Calculated properties

Within G0W0 from r2SCAN, wolframite InTaO4 (P2/c) is found to have a calculated smallest vertical QP gap minus fundamental QP gap (G₀W₀ without e–h interaction) of 0.21 eV.
RbLi2ErBr4Cl2 (C2) was studied in G0W0 from r2SCAN (remark: 4f levels left out), where its calculated smallest vertical QP gap minus fundamental QP gap (G₀W₀ without e–h interaction) equals 0.00 eV.
Within G0W0 from r2SCAN, Ca₄CoHf₅O₂₈TaTi₅ (P1, triclinic) is found to have a calculated smallest vertical QP gap minus fundamental QP gap (G₀W₀ without e–h interaction) of 0.02 eV.
Within G0W0 from r2SCAN, AlBeO₆ScTi (Pna2₁, orthorhombic) is found to have a calculated smallest vertical QP gap minus fundamental QP gap (G₀W₀ without e–h interaction) of 0.00 eV.
CsGeMgRbTe₄ (C2, monoclinic) was studied in G0W0 from r2SCAN, where its calculated smallest vertical QP gap minus fundamental QP gap (G₀W₀ without e–h interaction) equals 0.15 eV.
SnSiF6 (R-3m) was studied in G0W0 from r2SCAN, where its calculated smallest vertical QP gap minus fundamental QP gap (G₀W₀ without e–h interaction) equals 0.29 eV.
Within G0W0 from r2SCAN, zinc pertechnetate (P3̄, trigonal) is found to have a calculated smallest vertical QP gap minus fundamental QP gap (G₀W₀ without e–h interaction) of 0.09 eV.
Within G0W0 from r2SCAN, F₆GeO₁₈S₈Se₂ (P1̄, triclinic) is found to have a calculated smallest vertical QP gap minus fundamental QP gap (G₀W₀ without e–h interaction) of 0.00 eV.
Within G0W0 from r2SCAN, BiLiS₂ (R3̄m, rhombohedral) is found to have a calculated smallest vertical QP gap minus fundamental QP gap (G₀W₀ without e–h interaction) of 0.00 eV.
Within G0W0 from r2SCAN, O₆SeSi₃ (Cm, monoclinic) is found to have a calculated smallest vertical QP gap minus fundamental QP gap (G₀W₀ without e–h interaction) of 0.00 eV.
Br₄CdHg (R3̄m, rhombohedral) was studied in G0W0 from r2SCAN, where its calculated smallest vertical QP gap minus fundamental QP gap (G₀W₀ without e–h interaction) equals 0.00 eV.